Simulation summary

TASK run on missing O atom with H added, near the boundary of amorphous HfO2 on amorphous InGaZnO4, 2.0 Å into the amorphous InGaZnO4 from interface 2 (remark: one site in one model; one charge is only metastable; the glass itself may hold the carrier; the passivant doesn't stay bonded at the defect; includes a wider rearrangement of the stack; its depth differs with its charge; the same calculation in HSE06 missed its lab check) finished: Et − Ev (+3/+2), a-InGaZnO4 = 2.73 eV
r2SCAN run on missing silicon atom near the interface of amorphous SiO2 grown on amorphous InGaZnO4, 1.8 Å into the amorphous SiO2 from interface 1 (remark: one site in one model; includes a wider rearrangement of the stack; the same calculation in HSE06 missed its lab check) finished: Et − Ev (+2/+1), a-InGaZnO4 = 0.00 eV, Et − Ev (+1/0), a-InGaZnO4 = 0.73 eV
HSE06 run on interstitial O near the a-Al2O3/a-InGaZnO4 interface, 6.0 Å into the amorphous InGaZnO4 from interface 2, bonded to 2 O at charge +2, bonded to 1 Ga + 3 In + 1 Zn at charge -2 (remark: one site in one model; a metastable level; the defect moves or rebonds away from this site; not converged with the cell's size; this method missed its lab check) finished: Et − Ev (+1/0), a-InGaZnO4 = 1.05 eV, CTL (+1/0) depth below the a-InGaZnO4 CBM = 1.58 eV, Et − Ev (+1/0), a-Al2O3 = 0.98 eV, CTL (+1/0) depth below the a-Al2O3 CBM = 4.46 eV